compound	space group	functional	theoretical density [g/cm^3]	formation energy ΔE_cp relative to the most competing phases [meV/atom]	cohesion energy [eV atom⁻¹]	electronic DOS g(E_F) [per eV per atom]
YVCo₃	Pmmn	DFT (r2SCAN)	6.87	55	4.68	0.51